Calculated properties

1. 10 um, 5E16/cm3 doped 3C-C drift region: VASP (PBE) (remark: an upper limit) tunneling current density at breakdown (log10) -20 A/cm²
2. 20 µm thick 2H-BP layer with a doping concentration of 4 × 10¹⁵ cm⁻³: VASP (PBE) (remark: an upper limit) tunneling current density at breakdown (log10) -20 A/cm²